## niobium diselenide (0001) (P63/mmc) contact to indium monoselenide (0001) (P63/mmc)
r2SCAN+rVV10 with HSE06 band edges results
remark: this method failed a lab check: a barrier's change between two metals on one substrate
electron barrier height: 0.998 eV
hole barrier height: 0.123 eV

## molybdenum(110) coating on magnesium oxide (001)
r2SCAN+rVV10 with HSE06 band edges results
electron barrier height: 2.90 eV